Simulation summary

formula & symmetry & case & method & result \\
\hline
UBi$_{2}$O$_{6}$(11$\bar{2}$0) slab & P$\bar{3}$m1, trigonal & slab thickness = 7.8 Å & HSE06 & theoretical direct gap E$_{g}$,dir 2.849 eV \\
HfZrTi2S8 & - & Sn substituting for Ti in a sheet, 1 in 6 & PBEsol & E$_{vac}$ − E$_{CBM}$ 5.79 eV \\
KPdH & Cmcm & (100) surface, 10.9 Å film & vdW-DF2 & E$_{vac}$ − E$_{CBM}$ 2.95 eV \\
BaCu$_{2}$GaS$_{4}$ & I$\bar{4}$2m, tetragonal & - & optB88-vdW & mean density of states in a window of roughly ±0.4 eV centred on E$_{F}$ 0.429 states/eV per atom \\
Hg3STe2 & Imm2 & (010) surface, 20.1 Å film & r2SCAN & valence band maximum below the vacuum level 5.07 eV \\
B2 VRu & Pm$\bar{3}$m, cubic & substitutional La impurity at the vanadium site (La$_{V}$), substitution level 1/16 & MACE-MPA-0 (machine-learned potential) & substitution energy 2.15 eV \\
VCo2Si3 & R3m & (11-20) surface, 7.5 Å film & HISS & mean density of states in a window of roughly ±0.2 eV centred on E$_{F}$ 0.314 states/eV per atom \\
Sc6In2O & Fm-3m & - & MACE-MPA-0 (machine-learned potential) & Hill shear modulus 46.79 GPa; VRH Young's modulus 115.5 GPa; elastic stiffness c11 114.0 GPa; elastic stiffness c12 51.82 GPa; elastic stiffness c44 61.52 GPa; Poisson's ratio (Voigt–Reuss–Hill average) 0.235 \\